DFT (LDA) gives In2PAs [P-4m2] (+2.25% biaxial strain in the (001) plane) (remark: without LO-TO splitting) a highest-frequency Γ mode without LO–TO splitting of 298 cm^-1.
DFT (PBEsol) gives ordered Sc₀.₅Al₀.₅N [P3m1] (remark: without LO-TO splitting) a highest-frequency Γ mode without LO–TO splitting of 662 cm^-1.
SevenNet-0 (machine-learned potential) gives RuPtO₄ [Cmmm] (remark: without LO-TO splitting) a highest-frequency Γ mode without LO–TO splitting of 647 cm^-1.
MACE-MPA-0 (machine-learned potential) predicts that Sr₃HfRuO₇ [I4mm] (remark: without LO-TO splitting) has a highest-frequency Γ mode without LO–TO splitting of 649 cm^-1.